- amorphous Ga-Zn oxide (Ga:Zn = 1:5), O atom (bonded to 3 Ga at 1.87 to 1.93 Å), defect-free, quenched sample 7: HSE06 on r²SCAN geometries (remark: such values missed their lab check; a learned potential made the glass) quadrupole coupling C_Q of ¹⁷O 4.81 MHz
- Ni3Al [Pm-3m], N interstitial migration: PBEsol + harmonic transition-state theory on rescaled r²SCAN geometries and vibrations (remark: not checked against measurements; run without spin, though r2SCAN would give the crystal moments) log10 of the diffusivity in m²/s (100 °C) -38.7, log10 of the diffusivity in m²/s (400 °C) -23.7, log10 of the diffusivity in m²/s (800 °C) -16.8, activation energy of diffusion (Arrhenius slope at 400 °C) 2.49 eV, log10 of the diffusion prefactor D0 in m²/s (400 °C) -5.1
- CoAl [Pm-3m], He interstitial migration, at 1 bar He, assuming a dilute solution and no compound formation: r²SCAN+rVV10 + harmonic transition-state theory on rescaled r²SCAN geometries and vibrations (remark: not checked against measurements; run without spin, though r2SCAN would give the crystal moments; the barrier differs much at the rougher settings that chose the path) log10 of the permeability in atoms/(m s) (100 °C) -67.4, log10 of the permeability in atoms/(m s) (400 °C) -29.9, log10 of the permeability in atoms/(m s) (800 °C) -12.4
- h-BN [P63/mmc], O on N's site next to O on N's site, at the measured lattice, charge +1, spin 1/2, about Cs symmetry, nucleus: N with 3 B at 1.43 to 1.48 Å, 2.9 Å from the atom with the most spin: DD-PBE0 on HSE06 geometries isotropic ¹⁴N hyperfine coupling a 1.22 MHz, axial ¹⁴N hyperfine coupling b (A∥ = a + 2b) 0.23 MHz, quadrupole coupling eQVzz/h of ¹⁴N -0.50 MHz, net spin on the atom (in its Voronoi cell) 0.003 electrons
- freestanding (-111)-oriented monoclinic ZrO2 (P21/c) thin film with a thickness of 6 cation layers, with 2 H2O taken up on each face, doped with 1 Si for Zr per 44 Å² cell, dopants in the second cation layer: PBEsol on r²SCAN+rVV10 geometries (remark: not checked against measurements; sensitive to the arrangement of H) change on doping in the vacuum-level step (face near the dopants minus far face) -0.55 eV
- MgZnO2 [Pmc21], Ce on Zn's site, an ordered alloy: hybrid DFT (HSE06) (remark: not checked against measurements) emission width at 300 K (electron capture at charge +2) 0.72 eV
- reaction of the H2PO4⁻ anion with Si(CH3)(NH2)2–NHSiH3 (model compound for SiCN) that cleaves the Si–N linkage in water, 3 added explicit waters, c(etchant) = 1 mol/L, along the associative path: ωB97M-V/SMD//B3LYP-D4 (remark: this method missed its lab check; probably overstates the barrier, as another protonated group would leave first; ωB97M-V's Si-N barriers are far below those from measured etch rates) Gibbs energy barrier at 25 °C (largest rise from the reactants or any minimum reached first, even off the path) 38.9 kJ/mol, log10 of the Eyring rate per bond in s⁻¹ (25 °C, 1 mol/L of etchant) 6.0
- subsurface N interstitial in Al-terminated γ-TiAl(110), indices of the four-atom cell, the most weakly bound atom of an adsorbed layer of 4.4 N atoms/nm² (3 per cell), with the others left on the surface, most stable site 2.15 to 5 Å deep: r²SCAN+rVV10 on rescaled rev-vdW-DF2 geometries (remark: the same calculation in rev-vdW-DF2 missed its lab check on pure metals; the slab may have a lower magnetic state) energy relative to N on the surface -1.12 eV
- a-GaZnO (Ga:Zn = 1:1), Ga atom (bonded to 4 O; to 5 O without the defect; 3.44 Å from the defect) at an O vacancy holding one H (charge +1; as H on metal; the missing O was bonded to 1 Ga and 2 Zn; nearest metals Zn at 2.0 Å, Ga at 2.1 Å, Zn at 2.3 Å, Ga at 2.9 Å and Ga at 3.2 Å): DFT (r2SCAN) (remark: such values missed their lab check; a learned potential made the glass) quadrupole coupling C_Q of ⁷¹Ga 18.5 MHz, field-gradient asymmetry η 0.65
- (0001) HfB2 surface [P6/mmm], AlB2-type, 17.4 Å thick, relaxed p(1×1) cell, d(cut) = 1.74 Å, B termination opposite Hf termination, Hf side, B at 1.68 Å below the surface-most atom: DFT (r2SCAN) (remark: r2SCAN probably overstates the clean faces' magnetism) outward displacement from the bulk site 0.02 Å, lateral displacement from the bulk site 0.00 Å, Bader charge -0.88 e, shortest B-B distance 1.811 Å, atomic magnetic moment 0.00 μB
- hydroxylated m-HfO2(-111) surface with 2.3 nm⁻² terminal and 2.3 nm⁻² bridging OH, reaction O-H* + O-ZrCl3* → (O)2ZrCl2* + HCl (later ligand exchange; following O-H* + ZrCl4 → O-ZrCl3* + HCl; the grafted Zr is bonded to two O and one OH of the surface), cell area 1.31 nm²: transition-state theory on r²SCAN+rVV10 (remark: this method missed its lab check on barriers; a lower path may exist; the products lie above the transition state) log10 of the rate constant of crossing the barrier in s⁻¹ (100 °C) -7.2, log10 of the rate constant of crossing the barrier in s⁻¹ (200 °C) -2.8, log10 of the rate constant of crossing the barrier in s⁻¹ (300 °C) 0.0, log10 of the rate constant of crossing the barrier in s⁻¹ (400 °C) 2.0
- oxygen vacancy in amorphous indium–tin–zinc oxide (In:Sn:Zn atomic ratio 4:1:1), site-averaged: DFT (r2SCAN) (remark: a learned potential made the glass; not checked against measurements; the RPA puts such levels lower in energy; some of its traps are shallow in r2SCAN, and may ionise in a larger cell; leaves out sites that trap nothing; at some sites another trap is over 1 eV lower) transition level below conduction band (+2/0) -0.81 eV, transition level below conduction band (+2/0, after any downhill hop at each charge) -0.97 eV, transition level below conduction band (+2/0, with both charges kept at one site) -0.44 eV